formula & system & functional & remark & transition level above valence band of amorphous InGaZnO4 (0/-1) [eV] \\
\hline
interstitial O near the interface of amorphous Al2O3 on amorphous InGaZnO4 & 3.0 Å into the amorphous InGaZnO4 from interface 2, bonded to 1 In + 1 O + 1 Zn at charge 0, bonded to 1 Al + 2 In + 1 Zn at charge -2 & TASK & one site in one model; a metastable level in HSE06; the glass itself may hold the carrier; not converged with the cell's size; its depth differs with its charge; the same calculation in HSE06 missed its lab check & 0.28 \\
indium on the silicon site near the interface of a-SiO₂ on a-InGaZnO₄ & 2.1 Å into the amorphous SiO2 from interface 1, at a site bonded to 4 O & DFT-r2SCAN & one site in one model; a metastable level in HSE06; includes a wider rearrangement of the stack; the same calculation in HSE06 missed its lab check & 0.50 \\